Simulation summary

- AlH₂Cl on Al-terminated Ni₂Al₃(101̄1): rev-vdW-DF2 (remark: this method missed its lab check on binding energies) harmonic-oscillator adsorption free energy at 10 Pa, 200 °C -1.04 eV, harmonic-oscillator adsorption free energy at 10 Pa, 300 °C -0.79 eV, harmonic-oscillator adsorption free energy at 10 Pa, 400 °C -0.53 eV
- Ru(0001), with a quarter layer of O in hcp hollows (2×2), band of the antisymmetric C-H stretch of CH3 bonded to N (the higher in wavenumber of 2 such; 9 modes per cell) at the reacting site after the step Ti(NMe2)4 → Ti(NMe2)3* + NMe2*, 1.0 nm² cell: r2SCAN+rVV10 (remark: such values missed their lab check in r2SCAN+rVV10; the product may have lower forms) intensity-weighted centroid of the harmonic frequencies 3024 cm-1, anharmonic vibrational frequency in the Morse approximation 2892 cm-1, harmonic frequency of the deuterated isotopologue (D replacing H) 2239 cm-1